Simulation summary

Crystal; Symmetry; System; Method; Remark; Result
P replacing Al at the θ-CuAl2(001)/WC-type TaN(0001) coincidence interface (Al-terminated CuAl2, Ta-terminated TaN); -; 1 solute per 1.08 nm², 3:15 surface unit cell match, twist angle 15°, TaN strain 0.1% and -3.7%; DFT-PBEsol; "not checked against measurements; an idealized interface, with no sites tried inside the TaN"; segregation energy from a substitutional site in bulk CuAl2 (negative if bound) (most stable site) -0.88 eV
near-interfacial P_Si defect with H incorporated in HfO2-on-Si(001); -; depth 0.4 Å in the Si, upper (001) face against HfO2, interface 1; DFT (r2SCAN); "one site in one model; includes a wider rearrangement of the stack; the same calculation in HSE06 missed its lab check"; transition level above valence band of Si (0/-2) 0.35 eV
polar orthorhombic (Pca21) Hf0.5Zr0.5O2 with Sr on 3.12% of the cation sites and compensating vacancies on 1.56% of the O sites; -; (111) film at +3% biaxial strain, one quasi-random Zr16Hf15SrO63 cell, uniform polarization reversal with the polar and spacer layers swapping roles; DFT (r2SCAN); not checked against measurements; "switching barrier 33.1 meV per formula unit; energy of the reversed state relative to the start, with the dopants left in place 6.2 meV per formula unit; spontaneous polarization (half the charge switched along c) 37.4 μC/cm²"
pre-reactive complex for the protonolysis reaction Ta(NH2)2Br3 + NH3 → Ta(NH2)3Br2 + HBr in the gas phase; -; singlet state; ωB97X-D3(BJ); -; "H-Br distance (bond that the reaction forms) 2.91 Å; H-Br Mayer bond order (bond that the reaction forms) 0.00"
zinc-blende GaAs; F-43m; Co on Ga's site, charge -1, spin 3/2, about Td symmetry, nucleus: Ga with 4 As at 2.45 to 2.46 Å, 6.92 Å from the atom with the most spin, mean of 12 alike; hybrid DFT (HSE06); the isotropic part lacks core polarization; "principal ⁶⁹Ga hyperfine value (smallest in size) 0.91 MHz; principal ⁶⁹Ga hyperfine value (middle in size) 0.93 MHz; principal ⁶⁹Ga hyperfine value (largest in size) 1.12 MHz"
amorphous multicomponent oxide with In, Ga and Zn cations in a mole ratio of 3:2:1; -; "In atom (with a share of the trapped electrons; neighbours O at 2.14, 2.15, 2.18, 2.24 and 2.39 Å; nearest metal In at 3.11 Å; 1.97 Å from the defect) at an O vacancy with one H 2.8 Å away (charge -1; as H on metal; the missing O was bonded to 4 In; the metals nearest to the vacant site are In at 1.7 Å, In at 2.0 Å, In at 2.2 Å, In at 2.4 Å and Ga at 3.4 Å)"; r²SCAN ΔSCF; "not checked against measurements; a learned potential made the glass; it may ionize in a larger cell; metals trap two of the electrons, and in HSE06 such forms are almost never as stable as charge +1; without the cell's charged background, about 0.2 eV higher per unit of positive charge"; core-level In 3d binding-energy shift (relative to its element's mean in the defect-free film) -0.32 eV
O-site Cl dopant in amorphous InGaZnO (In/Ga/Zn = 1/1/2); -; oxygen position formerly bound to three zinc atoms at 1.93, 2.01 and 2.11 Å and one indium atom at 2.08 Å; DD-PBE0; "a learned potential made the glass; not checked against measurements; one site in one model; includes a lasting rearrangement of the glass"; reaction energy of filling the O vacancy (negative if favourable) (from ½Cl2, charge 0 when empty and +1 when filled, Fermi level at the conduction band minimum) -1.16 eV
F2 on the bare copper (100) surface; -; coverage 0.99 per nm², reacted: split into 2 × F (on Cu), 1 F-F bond opened; vdW-DF2; -; shortest bond from adsorbate F to surface Cu 2.00 Å